DFT results

Formula & Space group & System & Method & Density of states within about 0.4 eV of the Fermi level [states/eV per atom] \\
\hline
PdPtSi$_2$ & Pmc2$_1$ & Sn substituting for Si (SnSi) (next to 2 Pd, 4 Pt and 2 Si), 12.5% Sn-doped, at a (010) biaxial strain of +2.4% (ordered structure's axes) & DFT (PBE) & 0.273 \\